Simulation summary

Q: What does DFT-r2SCAN give for ZrSn2O6 [P42/mnm]?
A: The calculated band gap is 3.21 eV.

Q: What does r2SCAN+rVV10 give for RbMgSb [P63/mmc]?
A: The atomic volume is 36.9 Å³/atom.